Computed values

| Crystal | Theory | E(triplet) − E(singlet) [kJ mol⁻¹] |
|---|---|---|
| gaseous WH2(CH3C(O)O)Cp | ωB97M-V//ωB97X-D3(BJ) | 18.6 |